Q: What does HSE06 hybrid DFT give for a Si dangling bond (backed by two Si and one Ge, a centre of the Pb family) with added OH near the interface of SiO2 on Si0.75Ge0.25(001) strained to Si (0.9 Å into the Si0.75Ge0.25 from interface 1) (remark: one site in one model; shallow levels aren't counted; a lower structure may be missing; includes a wider rearrangement of the stack)?
A: The thermodynamically stable charge state for all Fermi levels in the Si₀.₇₅Ge₀.₂₅ gap is 0.00 e.

Task: estimate the TASK result for In on Si's site near the interface of pseudomorphic Si0.75Ge0.25 on Si(001) (depth in Si = 3.4 Å, relative to interface 1) (remark: one site in one model; shallow levels aren't counted).
Answer: thermodynamically stable charge state for all Fermi levels in the Si₀.₇₅Ge₀.₂₅ gap -1 e